Computed values

rMS-RPBEl predicts that MgTaN2 [P4/mmm] has a DOS near EF (about ±0.2 eV) of 0.178 states/eV per atom and an avg. Fermi velocity vF of 9.501 10⁵ m/s.

MS-B86bl gives tetragonal MgTiZn6 [P4/mmm] a DOS near EF (about ±0.2 eV) of 0.586 states/eV per atom.

HSE06 hybrid DFT gives tetragonal LaRh2PtB [P4/mmm] a DOS near EF (about ±0.2 eV) of 0.087 states/eV per atom.

DFT-LDA gives ZrLiSi [P-6m2] a DOS near EF (about ±0.2 eV) of 0.634 states/eV per atom and an avg. Fermi velocity vF of 2.663 10⁵ m/s.